Computed values

Compound  Case  Functional  Remark  Core-level Si 2p binding-energy shift (relative to the mean line inside the Si without the defect) [eV]
1.5% biaxially compressed SiO2/Si(001)  Si atom (bonded to 4 Si at 2.31 to 2.34 Å; 4.4 Å from the defect's centre; 7.7 Å into the Si from the interface) at interstitial H (charge -1; 9.0 Å into the Si from the interface) in a stack  r²SCAN ΔSCF on HSE06 geometries  atoms' shifts narrowly missed their lab check; one small model of the interface; the frozen core made Si's shifts 12% too large in test molecules  -0.36